Q: What does r2SCAN meta-GGA give for an O atom (bonded to 2 Ga and 1 Zn; 2.88 Å from the defect) at an O vacancy holding two H (charge +2; as one H on metal and a hydroxyl; the missing O was bonded to 2 In and 1 Ga; nearest metals Ga at 1.8 Å, In at 2.3 Å, In at 2.4 Å, Ga at 3.2 Å and In at 3.4 Å) in InGaZnO4 (amorphous, low density, 5.24 g/cm³) (remark: not checked against measurements; a learned potential made the glass; without the cell's charged background, about 0.2 eV higher per unit of positive charge; with the core hole its sign may differ)?
A: The initial-state O 1s core-level shift (CLS) from the mean O binding energy in the defect-free film is -0.07 eV and the ΔEB(O 1s, initial state) with respect to the same site in the defect-free cell is 0.48 eV.